Simulation summary

K2NaAlBi2 (Ibam, #72); r2SCAN+rVV10; mass per unit volume 4.50 g/cm3; energy above the lowest-energy combination of other phases -50 meV atom⁻¹; cohesive energy per atom 2.46 eV per atom
HBr3 (P-1); r2SCAN+rVV10; heat of formation -0.12 eV per atom
WTe2O7 (P2/c, #13); the learned potential PET-MAD, at its own relaxed structure and not DFT's; MLIP-relaxed volume 15.27 A^3/atom; E_f (MLIP energies, MLIP-relaxed geometries) -1.448 eV per atom; MLIP energy above competing phases (MLIP-relaxed structures) 89 meV atom⁻¹
Cu4Mg5S7 (P-3m1, #164); DFT-HSE06; calculated energy gap 1.71 eV
KMnF5 (P4/mmm, #123); DFT-r2SCAN; mass per unit volume 2.89 g/cm3; energy above the lowest-energy combination of other phases 49 meV atom⁻¹; cohesive energy per atom 4.05 eV per atom
Be(OH)F (Ima2, #46); DFT-r2SCAN; mass per unit volume 1.95 g/cm3; energy above the lowest-energy combination of other phases 10 meV atom⁻¹; cohesive energy per atom 4.91 eV per atom
AgTeBr (P41, #76); r2SCAN+rVV10; mean atomic volume 30.7 A^3/atom
RbAcS2 (R-3m, #166); r2SCAN+rVV10; mass per unit volume 4.81 g/cm3; energy above the lowest-energy combination of other phases -126 meV atom⁻¹; cohesive energy per atom 4.89 eV per atom
KB5O7(OH)2 (P21/c, #14); DFT-HSE06; calculated smallest direct gap 8.04 eV
Eu2ZnH4Br2 (C2/c, #15); DFT-r2SCAN; mass per unit volume 5.54 g/cm3; energy above the lowest-energy combination of other phases 36 meV atom⁻¹; cohesive energy per atom 2.99 eV per atom
Ni3Pt5O12 (Immm, #71); r2SCAN+U; heat of formation -0.86 eV per atom
Ba3SbI3 (Pm-3m); G0W0 from r2SCAN, before the exciton; one-shot GW bandgap before subtracting the exciton binding energy 1.97 eV
Sc2VTe4 (Cm, #8); r2SCAN+rVV10; mass per unit volume 5.63 g/cm3; energy above the lowest-energy combination of other phases 11 meV atom⁻¹; cohesive energy per atom 4.54 eV per atom
IrPSe (P213, #198); DFT-r2SCAN; energy release (−ΔE) on reactive uptake of O2 4.65 eV per molecule; gravimetric O2 uptake in the first step 13.2 %
Cs2BrCl (R-3m, #166); DFT-r2SCAN; mean atomic volume 45.9 A^3/atom
Cu2PtS6 (Pnnm, #58); DFT-HSE06; calculated smallest direct gap 0.45 eV